{"compound": "CaMoF6", "space_group": "R-3", "method": "r2SCAN+U", "remark": "the magnetic order is undecided", "maximum local magnetic moment [μ_B]": 1.13, "Js [T]": 0.18, "lowest energy among non-FM spin configurations, referenced to FM [meV per magnetic atom]": 0.0}
{"compound": "monoclinic Cl6CrCs2Sn", "space_group": "C2/c, No. 15", "method": "r2SCAN+U+rVV10", "maximum local magnetic moment [μ_B]": 3.42, "Js [T]": 0.15, "lowest energy among non-FM spin configurations, referenced to FM [meV per magnetic atom]": 2}
{"compound": "monoclinic Ca14Fe4O19", "space_group": "C2/m, No. 12", "method": "r2SCAN+U", "maximum local magnetic moment [μ_B]": 3.68, "Js [T]": 0.00}
{"compound": "orthorhombic Co13Mn2Y3", "space_group": "Cmmm, No. 65", "method": "r²SCAN", "maximum local magnetic moment [μ_B]": 3.43, "Js [T]": 1.25, "spin polarization ratio at the Fermi energy (absolute value) [%]": 64, "lowest energy among non-FM spin configurations, referenced to FM [meV per magnetic atom]": 52}
{"compound": "BaRu2O6", "space_group": "P-31m", "method": "GGA-PBE", "maximum local magnetic moment [μ_B]": 1.05, "Js [T]": 0.00, "lowest energy among non-FM spin configurations, referenced to FM [meV per magnetic atom]": -75}
{"compound": "wolframite-type MnReO4", "space_group": "P2/c", "method": "r2SCAN+U", "maximum local magnetic moment [μ_B]": 4.15, "Js [T]": 0.68, "spin polarization ratio at the Fermi energy (absolute value) [%]": 100}
{"compound": "monoclinic AgCuF6Rb", "space_group": "C2/c, No. 15", "method": "r2SCAN+rVV10", "maximum local magnetic moment [μ_B]": 1.14, "Js [T]": 0.00}
{"compound": "ZnCrVO4", "space_group": "Imma", "method": "r²SCAN", "remark": "the magnetic order is undecided", "maximum local magnetic moment [μ_B]": 2.38, "Js [T]": 0.16, "lowest energy among non-FM spin configurations, referenced to FM [meV per magnetic atom]": -59}
{"compound": "monoclinic Gd4In2O9", "space_group": "C2/m, No. 12", "method": "r²SCAN", "maximum local magnetic moment [μ_B]": 6.86, "Js [T]": 0.00, "lowest energy among non-FM spin configurations, referenced to FM [meV per magnetic atom]": -3}
{"compound": "tetragonal As2CrO2Sr2Zn2", "space_group": "I4/mmm, No. 139", "method": "r²SCAN", "maximum local magnetic moment [μ_B]": 2.90, "Js [T]": 0.00, "lowest energy among non-FM spin configurations, referenced to FM [meV per magnetic atom]": -119}
{"compound": "cubic Li3O4Ru", "space_group": "I-43m, No. 217", "method": "r²SCAN", "maximum local magnetic moment [μ_B]": 1.42, "Js [T]": 0.00, "lowest energy among non-FM spin configurations, referenced to FM [meV per magnetic atom]": -16}
{"compound": "rhombohedral AsCo2CrO6", "space_group": "R3, No. 146", "method": "r2SCAN+U", "maximum local magnetic moment [μ_B]": 2.57, "Js [T]": 0.35, "lowest energy among non-FM spin configurations, referenced to FM [meV per magnetic atom]": -44}